Ni6Ga2H [Fm-3m]; r2SCAN; energy of formation: -0.29 eV/atom
C7H3O2N2Cl [P-1]; r2SCAN+rVV10; energy of formation: 0.03 eV/atom
Hf2Mn4Al3C3 [C2/c]; r2SCAN; energy of formation: -0.43 eV/atom
Rb2MnBr6 [Fm-3m]; r2SCAN+U+rVV10; energy of formation: -1.33 eV/atom
Li2AuSb [F-43m]; r2SCAN; energy of formation: -0.58 eV/atom
Ag2Pd2RhO6 [C2/m]; r2SCAN; energy of formation: -0.48 eV/atom
C13H15FO2 [P-1]; r2SCAN+rVV10; energy of formation: -0.24 eV/atom
YNiSi2 [R-3m]; r2SCAN; energy of formation: -0.80 eV/atom
SrIn2Ga [P4/nmm]; r2SCAN; energy of formation: -0.40 eV/atom
Tl2MnTi2Se6 [C2/m]; r2SCAN+rVV10; energy of formation: -0.99 eV/atom
Ba8RuAg2 [C2/m]; r2SCAN+rVV10; energy of formation: 0.00 eV/atom
CrFe3 [Pm-3n]; r2SCAN; energy of formation: 0.10 eV/atom